First-principles data

Within HSE, the (010) surface of Pb3CdSeTe3 in Cm (11.0 Å film) is found to have an ionization potential of 4.88 eV. Ir6SnGe in I-42m was studied in r2SCAN-L, where its density of states within about 0.4 eV of the Fermi level equals 0.701 states/eV per atom. Within rev-vdW-DF2, the (10-10) surface of Sc6AgTe2 in P-62m (13.5 Å film) is found to have a calculated band gap of 0.00 eV. Within PET-OMAD-S (machine-learned potential), trigonal BaSrZn<sub>2</sub>Sn<sub>2</sub> in P-3m1, #164 (remark: without LO-TO splitting) is found to have a top optical phonon of 185 cm⁻¹.